Task: estimate the r2SCAN molecular dynamics result for the recoil ejection of CH3 from the surface of α-cristobalite SiO2(101) with 2.4 OSiMe3 and 2.4 OH per nm² (individual trajectory after a 5.055 eV surface-normal kick toward the vacuum on CH₃ as a whole, linked to the slab by 1 C–Si bond, its C located 1.00 Å below the uppermost atom, 1.63 nm² cell at 0 K).
Answer: magnetisation integrated within the CH₃ group's atomic spheres at t = 6.68 fs 0.00 Bohr magnetons, magnetisation integrated within the CH₃ group's atomic spheres at t = 14.52 fs 0.00 Bohr magnetons, magnetisation integrated within the CH₃ group's atomic spheres at t = 24.44 fs 0.00 Bohr magnetons, magnetisation integrated within the CH₃ group's atomic spheres at t = 39.26 fs 0.37 Bohr magnetons, magnetisation integrated within the CH₃ group's atomic spheres at t = 58.76 fs 0.43 Bohr magnetons and magnetisation integrated within the CH₃ group's atomic spheres at t = 82.76 fs 0.45 Bohr magnetons